Simulation summary

Compound, System, Theory, Remark, Result
Gd-substituted wurtzite GaN (16.7% cation-site substitution), "stress-free, Ga40Gd8N48 SQS supercell, one configuration", DFT (r2SCAN), the same calculation in HSE06 missed its lab check; 4f levels left out, calculated band gap (counting any defect levels) 2.2 eV
monoclinic P21/c ZrO2 with 6.25% cation-site Gd doping and 1.56% of O sites vacant for charge compensation, "stress-free, Zr30Gd2O63 SQS supercell, one configuration", DFT (r2SCAN), not checked against measurements; 4f levels left out, calculated band gap (counting any defect levels) 4.1 eV
"polar orthorhombic (space group No. 29, Pca2_1) ZrO2 containing Mo on 6.25% of cation sites and compensating cation-site vacancies on 3.12% of cation sites", "stress-free, Zr29Mo2O64 SQS supercell, one configuration", HSE06 on r2SCAN+rVV10 geometries, not checked against measurements, calculated band gap (counting any defect levels) 3.2 eV
antipolar orthorhombic (Pbca) HfO2 with Mg on 3.12% of the cation sites and compensating vacancies on 1.56% of the O sites, "clamped to the polar phase's (111) plane at +2% biaxial strain, in its own lowest orientation, one quasi-random Hf31MgO63 cell", HSE06 on r2SCAN+rVV10 geometries, not checked against measurements, calculated band gap (counting any defect levels) 5.5 eV
Be-substituted wurtzite ZnO (4.17% cation-site substitution), "stress-free, Zn46Be2O48 SQS supercell, one configuration", hybrid DFT (HSE06), this method missed its lab check, calculated band gap (counting any defect levels) 2.6 eV
r-TiO2 (rutile phase), "(110) film clamped to the lattice of MoO2, space group Imma", HSE06 on r2SCAN+rVV10 geometries, not checked against measurements, calculated band gap 3.6 eV
polar orthorhombic HfO2 (space group Pca2₁), "in-plane lattice fixed to the polar phase's (011) plane at -3% biaxial strain, most stable orientation of this phase", r2SCAN+rVV10, not checked against measurements, calculated band gap 4.9 eV
"Al0.67Sc0.33N:B (16.7 cat%), layered hexagonal structure with the layers fixed flat", "stress-free, Al24Sc16B8N48 SQS supercell, one configuration", HSE06 on r2SCAN+rVV10 geometries, this method missed its lab check, calculated band gap (counting any defect levels) 2.4 eV
monoclinic P21/c Hf0.5Zr0.5O2 with 3.12% cation-site Mg doping and 1.56% of O sites vacant for charge compensation, "on a (001) polar-phase template at -2% epitaxial strain, in its own energetically favored orientation, one Zr16Hf15MgO63 quasirandom configuration", DFT (r2SCAN), not checked against measurements, calculated band gap (counting any defect levels) 4.3 eV
m-Hf0.5Zr0.5O2 (space group P21/c) with substitutional Ta at 3.12% of cation sites and N at 1.56% of anion sites, "stress-free, Zr16Hf15TaO63N SQS supercell, one configuration", hybrid DFT (HSE06), not checked against measurements, calculated band gap (counting any defect levels) 5.1 eV
"Pca2₁ ZrO2 with 6.25% Mg on cation sites, compensated by vacancies on 3.12% of O sites", "stress-free, Zr30Mg2O62 SQS supercell, one configuration", hybrid DFT (HSE06), not checked against measurements, calculated band gap (counting any defect levels) 5.3 eV
"polar orthorhombic (Pca21) Hf0.5Zr0.5O2 with Y on 6.25% of the cation sites, Ti on 3.12% of the cation sites and compensating vacancies on 1.56% of the O sites", "stress-free, one quasi-random Zr15Hf14Y2TiO63 cell, uniform polarization reversal with oxygen crossing the cation planes, through Pbcm", HSE06 on r2SCAN+rVV10 geometries, -, calculated band gap (at the transition state) 4.5 eV
rutile TiO2 with 2 Dy for Ti and 1 O vacancy in 8 formula units, "lowest arrangement found, stress-free, space group Imm2", HSE06 on r2SCAN+rVV10 geometries, not checked against measurements; 4f levels left out, calculated band gap 4.2 eV
"Pca2₁ HfO2 with 6.25% Ni on cation sites, compensated by vacancies on 3.12% of O sites", "stress-free, Hf30Ni2O62 SQS supercell, one configuration", r2SCAN+rVV10, not checked against measurements, calculated band gap (counting any defect levels) 2.4 eV
polar orthorhombic (Pca21) Hf0.5Zr0.5O2 with Cd on 3.12% of the cation sites and compensating vacancies on 1.56% of the O sites, "stress-free, one quasi-random Zr16Hf15CdO63 cell, uniform polarization reversal through the tetragonal structure", HSE06 on r2SCAN+rVV10 geometries, -, calculated band gap (at the transition state) 5.1 eV
cubic rocksalt (B1) Ga0.75Sc0.25N with 8.33% lanthanum substitution on the cation sublattice, "stress-free, Ga32Sc12La4N48 SQS supercell, one configuration", DFT (LDA), the same calculation in HSE06 missed its lab check, calculated band gap (counting any defect levels) 1.7 eV
Mg/O co-substituted zinc-blende Al0.75Sc0.25N with cation-site Mg and anion-site O fractions of 4.17% and 4.17% respectively, "stress-free, Al34Sc12Mg2N46O2 SQS supercell, one configuration", r2SCAN+rVV10, the same calculation in HSE06 missed its lab check, calculated band gap (counting any defect levels) 3.1 eV
perovskite (SrTiO3)_4 containing 1 Ti-site Zn and 2 Sr-site La, "most stable configuration found, fully relaxed cell, P1 symmetry", DD-PBE0 on r2SCAN+rVV10 geometries, not checked against measurements, calculated band gap 3.3 eV
"non-polar orthorhombic (Pbcn) HfO2 with Al on 12.5% of the cation sites and compensating vacancies on 3.12% of the O sites, with the dopants filling adjacent cation planes in turn, normal to the polar phase's c axis", Hf28Al4O62 cell at its equilibrium lattice parameters, DFT (r2SCAN), not checked against measurements, calculated band gap (counting any defect levels) 4.4 eV
Sc-substituted wurtzite AlN (16.7% cation-site substitution), "(0001) film, +3% biaxial strain, one Al40Sc8N48 SQS", HSE06 on r2SCAN+rVV10 geometries, this method missed its lab check, calculated band gap (counting any defect levels) 4.6 eV
"Hf0.5Zr0.5O2 in the tetragonal P42/nmc structure with Er replacing 6.25% of the cations, charge-balanced by vacancies on 1.56% of the O sites", "stress-free, Hf15Zr15Er2O63 SQS supercell, one configuration", DFT (r2SCAN), not checked against measurements; 4f levels left out, calculated band gap (counting any defect levels) 4.7 eV
"antipolar orthorhombic (Pbca) ZrO2 doped with 3.12 cat.% Mg, charge-compensated by oxygen vacancies on 1.56% of the O sites", "on a (001) polar-phase template at 0% epitaxial strain, in its own energetically favored orientation, one Zr31MgO63 quasirandom configuration", DFT-PBEsol, not checked against measurements, calculated band gap (counting any defect levels) 3.6 eV
T-phase (P4mm) bulk BaTiO3, at -2% biaxial strain in its (001) plane, r2SCAN+rVV10, not checked against measurements, calculated band gap 2.3 eV
rutile (110) TiO2/SnO2 SL, "alternating 1 and 3 cation layers, zero stress, space group Pm", DFT-PBEsol, not checked against measurements, calculated band gap 1.4 eV